HSE06 on r2SCAN+rVV10 geometries run on polar Pca2₁ Hf0.5Zr0.5O2 containing Tm on 12.5% of cation sites together with compensating O-site vacancies on 3.12% of O sites, stress-free, one quasi-random Hf14Zr14Tm4O62 cell, uniform polarization reversal with the polar and spacer layers swapping roles (remark: not checked against measurements) finished: barrier height for polarization switching = 38.0 meV per formula unit
HSE06 on r2SCAN+rVV10 geometries run on polar orthorhombic (Pca21) HfO2 with Gd on 6.25% of the cation sites and compensating vacancies on 1.56% of the O sites, (111) film at -1% biaxial strain, one quasi-random Hf30Gd2O63 cell, lowest unconstrained path found for polarization reversal in 32 formula units (remark: not checked against measurements) finished: barrier height for polarization switching = 33.2 meV per formula unit
LDA run on polar Pca2₁ HfO2 containing Y on 6.25% of cation sites together with compensating O-site vacancies on 1.56% of O sites, (111) film at -3% biaxial strain, one quasi-random Hf30Y2O63 cell, uniform polarization reversal with oxygen crossing the cation planes, through Pbcm (remark: not checked against measurements) finished: barrier height for polarization switching = 138.8 meV per formula unit, ΔE(reversed − initial), same dopant site occupancy = 11.1 meV per formula unit, ferroelectric polarization Ps along c, half of the total reversal 2P_s = 66.5 μC cm⁻²
HSE06 on r2SCAN+rVV10 geometries run on wurtzite AlN with Y on 8.33% of the cation sites, (0001) film at -1% biaxial strain, one quasi-random Al44Y4N48 cell, lowest unconstrained path found for polarization reversal in 48 formula units (remark: not checked against measurements) finished: barrier height for polarization switching = 70.4 meV per formula unit
r2SCAN run on wz-GaN:Mg,Zr with 16.7% Mg and 16.7% Zr as percentages of all cation sites, (0001) film at -2% biaxial strain, one quasi-random Ga32Mg8Zr8N48 cell, uniform polarization reversal through the layered hexagonal structure (remark: not checked against measurements) finished: barrier height for polarization switching = 440.9 meV per formula unit, ΔE(reversed − initial), same dopant site occupancy = -1.0 meV per formula unit, ferroelectric polarization Ps along c, half of the total reversal 2P_s = 128.4 μC cm⁻²
r2SCAN run on polar orthorhombic (Pca21) Hf0.5Zr0.5O2 with Ba on 3.12% of the cation sites and W on 3.12% of the cation sites, stress-free, one quasi-random Hf15Zr15BaWO64 cell, lowest unconstrained path found for polarization reversal in 32 formula units (remark: not checked against measurements) finished: barrier height for polarization switching = 30.5 meV per formula unit
HSE06 on r2SCAN+rVV10 geometries run on wurtzite Al0.75Sc0.25N with Mg on 2.08% of the cation sites and Hf on 2.08% of the cation sites, stress-free, one quasi-random Al34Sc12HfMgN48 cell, uniform polarization reversal through the layered hexagonal structure (remark: not checked against measurements) finished: barrier height for polarization switching = 105.0 meV per formula unit
PBEsol run on polar orthorhombic (Pca21) HfO2 with Al on 6.25% of the cation sites and V on 6.25% of the cation sites, stress-free, one quasi-random Hf28Al2V2O64 cell, lowest unconstrained path found for polarization reversal in 32 formula units (remark: not checked against measurements; the path passes a structure below both polar states) finished: barrier height for polarization switching = 13.2 meV per formula unit
HSE06 on r2SCAN+rVV10 geometries run on wz-AlN:Ca,Hf with 8.33% Ca and 8.33% Hf as percentages of all cation sites, (0001) film at +1% biaxial strain, one quasi-random Al40Ca4Hf4N48 cell, lowest unconstrained path found for polarization reversal in 48 formula units (remark: not checked against measurements) finished: barrier height for polarization switching = 65.7 meV per formula unit
r2SCAN run on polar orthorhombic (Pca21) ZrO2 with Ga on 6.25% of the cation sites and compensating vacancies on 1.56% of the O sites, (111) film at 0% biaxial strain, one quasi-random Zr30Ga2O63 cell, uniform polarization reversal with oxygen crossing the cation planes, through Pbcm (remark: not checked against measurements) finished: barrier height for polarization switching = 140.5 meV per formula unit, ΔE(reversed − initial), same dopant site occupancy = 9.4 meV per formula unit, ferroelectric polarization Ps along c, half of the total reversal 2P_s = 73.1 μC cm⁻²
PBEsol run on wz-GaN:Ca,Ti with 16.7% Ca and 16.7% Ti as percentages of all cation sites, (0001) film at 0% biaxial strain, one quasi-random Ga32Ca8Ti8N48 cell, uniform polarization reversal through the layered hexagonal structure (remark: not checked against measurements) finished: barrier height for polarization switching = 354.8 meV per formula unit, ΔE(reversed − initial), same dopant site occupancy = 0.3 meV per formula unit, ferroelectric polarization Ps along c, half of the total reversal 2P_s = 120.4 μC cm⁻²
LDA run on polar Pca2₁ HfO2 containing Sc on 12.5% of cation sites together with compensating O-site vacancies on 3.12% of O sites, (001) film at -2% biaxial strain, one quasi-random Hf28Sc4O62 cell, uniform polarization reversal with oxygen crossing the cation planes, through Pbcm (remark: not checked against measurements; includes an atom's hop to another site) finished: barrier height for polarization switching = 156.0 meV per formula unit, ΔE(reversed − initial), same dopant site occupancy = 6.4 meV per formula unit, ferroelectric polarization Ps along c, half of the total reversal 2P_s = 72.0 μC cm⁻²
PBEsol run on HfO2 (polar orthorhombic, No. 29) doped with La and V on 3.12% and 3.12% of the cation sites respectively, stress-free, one quasi-random Hf30LaVO64 cell, uniform polarization reversal with the polar and spacer layers swapping roles (remark: not checked against measurements; another path to the same state is lower) finished: barrier height for polarization switching = 64.2 meV per formula unit
r2SCAN+rVV10 run on HfO2 (polar orthorhombic, No. 29) doped with Sr and W on 6.25% and 6.25% of the cation sites respectively, stress-free, one quasi-random Hf28Sr2W2O64 cell, uniform polarization reversal through the tetragonal structure (remark: not checked against measurements) finished: barrier height for polarization switching = 35.6 meV per formula unit, ΔE(reversed − initial), same dopant site occupancy = -12.4 meV per formula unit, ferroelectric polarization Ps along c, half of the total reversal 2P_s = 51.8 μC cm⁻²
LDA run on polar Pca2₁ Hf0.5Zr0.5O2 containing Ga on 12.5% of cation sites together with compensating O-site vacancies on 3.12% of O sites, (001) film at 0% biaxial strain, one quasi-random Hf14Zr14Ga4O62 cell, uniform polarization reversal with oxygen crossing the cation planes, through Pbcm (remark: not checked against measurements; includes an atom's hop to another site) finished: barrier height for polarization switching = 137.5 meV per formula unit, ΔE(reversed − initial), same dopant site occupancy = 18.0 meV per formula unit, ferroelectric polarization Ps along c, half of the total reversal 2P_s = 75.6 μC cm⁻²
PBEsol run on substoichiometric polar Pca2_1 ZrO2 with uncompensated oxygen vacancies occupying 1.56% of the O sublattice, (001) film at -2% biaxial strain, Zr32O63 cell, uniform polarization reversal through the tetragonal structure (remark: not checked against measurements) finished: barrier height for polarization switching = 41.2 meV per formula unit, ΔE(reversed − initial), same dopant site occupancy = 0.1 meV per formula unit, ferroelectric polarization Ps along c, half of the total reversal 2P_s = 61.6 μC cm⁻²
r2SCAN+rVV10 run on polar orthorhombic (Pca21) Hf0.5Zr0.5O2 with Sc on 12.5% of the cation sites and compensating vacancies on 3.12% of the O sites, (111) film at -2% biaxial strain, one quasi-random Hf14Zr14Sc4O62 cell, uniform polarization reversal through the tetragonal structure (remark: not checked against measurements; the polar phase is strongly distorted) finished: barrier height for polarization switching = 20.7 meV per formula unit, ΔE(reversed − initial), same dopant site occupancy = 11.9 meV per formula unit, ferroelectric polarization Ps along c, half of the total reversal 2P_s = 41.2 μC cm⁻², out-of-plane component of the spontaneous polarization (Ps) = 24.5 μC cm⁻²
r2SCAN run on hexagonal wurtzite Al0.75Sc0.25N with a cation-site Ca fraction of 4.17% and an anion-site O fraction of 4.17%, stress-free, one quasi-random Al34Sc12Ca2N46O2 cell, lowest unconstrained path found for polarization reversal in 48 formula units (remark: not checked against measurements) finished: barrier height for polarization switching = 68.1 meV per formula unit
PBEsol run on wz-AlN:B,Gd with 4.17% B and 4.17% Gd as percentages of all cation sites, stress-free, one quasi-random Al44B2Gd2N48 cell, uniform polarization reversal through the layered hexagonal structure (remark: not checked against measurements) finished: barrier height for polarization switching = 236.4 meV per formula unit, ΔE(reversed − initial), same dopant site occupancy = -4.5 meV per formula unit
r2SCAN run on Hf0.5Zr0.5O2 (polar orthorhombic, No. 29) doped with Y and P on 6.25% and 6.25% of the cation sites respectively, stress-free, one quasi-random Hf14Zr14Y2P2O64 cell, lowest unconstrained path found for polarization reversal in 32 formula units (remark: not checked against measurements; may be too low) finished: barrier height for polarization switching = 106.4 meV per formula unit
r2SCAN+rVV10 run on Li-doped wurtzite Zn0.67Mg0.33O with 4.17% cation substitution and compensating O vacancies on 2.08% of O sites, stress-free, one quasi-random Zn30Mg16Li2O47 cell, lowest unconstrained path found for polarization reversal in 48 formula units (remark: not checked against measurements; its saddle is one of uniform reversal) finished: barrier height for polarization switching = 36.9 meV per formula unit
r2SCAN+rVV10 run on polar Pca2₁ Hf0.5Zr0.5O2 containing Ca on 6.25% of cation sites together with compensating O-site vacancies on 3.12% of O sites, (001) film at +2% biaxial strain, one quasi-random Hf15Zr15Ca2O62 cell, uniform polarization reversal with the polar and spacer layers swapping roles (remark: not checked against measurements) finished: barrier height for polarization switching = 33.0 meV per formula unit, ΔE(reversed − initial), same dopant site occupancy = 29.4 meV per formula unit, ferroelectric polarization Ps along c, half of the total reversal 2P_s = 38.5 μC cm⁻²
r2SCAN+rVV10 run on wurtzite GaN with In on 16.7% of the cation sites, (0001) film at -1% biaxial strain, one quasi-random Ga40In8N48 cell, lowest unconstrained path found for polarization reversal in 48 formula units (remark: not checked against measurements) finished: barrier height for polarization switching = 123.6 meV per formula unit
HSE06 on r2SCAN+rVV10 geometries run on polar orthorhombic (Pca21) ZrO2 with La on 12.5% of the cation sites and Mo on 6.25% of the cation sites, stress-free, one quasi-random Zr26La4Mo2O64 cell, uniform polarization reversal through the tetragonal structure (remark: not checked against measurements; the path passes a structure below both polar states; probably an upper bound; the tetragonal structure is distorted) finished: barrier height for polarization switching = 0.9 meV per formula unit
r2SCAN+rVV10 run on HfO2 (polar orthorhombic, No. 29) doped with Sc and W on 6.25% and 3.12% of the cation sites respectively, stress-free, one quasi-random Hf29Sc2WO64 cell, lowest unconstrained path found for polarization reversal in 32 formula units (remark: not checked against measurements) finished: barrier height for polarization switching = 58.3 meV per formula unit
LDA run on ZrO2 (polar orthorhombic, No. 29) doped with Zn and Mo on 6.25% and 6.25% of the cation sites respectively, stress-free, one quasi-random Zr28Zn2Mo2O64 cell, uniform polarization reversal with oxygen crossing the cation planes, through Pbcm (remark: not checked against measurements) finished: barrier height for polarization switching = 109.1 meV per formula unit, ΔE(reversed − initial), same dopant site occupancy = 3.4 meV per formula unit, ferroelectric polarization Ps along c, half of the total reversal 2P_s = 67.9 μC cm⁻²
HSE06 on r2SCAN+rVV10 geometries run on Sc- and H-doped o-ZrO2 (Pca2₁), Sc on 6.25% of cation sites and H on 3.12% of anion sites, stress-free, one quasi-random Zr30Sc2O62H2 cell, uniform polarization reversal with the polar and spacer layers swapping roles (remark: not checked against measurements; the band's highest image may be no saddle; may be too low, as this method's own top may lie elsewhere; another path to the same state is lower) finished: barrier height for polarization switching = 58.4 meV per formula unit
r2SCAN run on polar Pca2₁ HfO2 containing Lu on 6.25% of cation sites together with compensating O-site vacancies on 1.56% of O sites, (111) film at +2% biaxial strain, one quasi-random Hf30Lu2O63 cell, uniform polarization reversal with oxygen crossing the cation planes, through Pbcm (remark: not checked against measurements) finished: barrier height for polarization switching = 190.3 meV per formula unit, ΔE(reversed − initial), same dopant site occupancy = -3.2 meV per formula unit, ferroelectric polarization Ps along c, half of the total reversal 2P_s = 71.7 μC cm⁻²